First-principles data

CoHf3 (P4/mmm) was studied in r2SCAN meta-GGA, where its density of states N(E) averaged over approximately E_F ± 0.2 eV equals 1.073 states/eV per atom and its average Fermi velocity equals 3.033 10⁵ m/s.

Within DFT (PBEsol), AlPt2TiSr (I-4m2) is found to have a density of states N(E) averaged over approximately E_F ± 0.2 eV of 1.041 states/eV per atom, a G_H of 29.75 GPa, an E_VRH of 81.83 GPa, an elastic stiffness coefficient c11 of 127.1 GPa, an elastic stiffness coefficient c12 of 97.15 GPa and an elastic stiffness coefficient c13 of 94.42 GPa.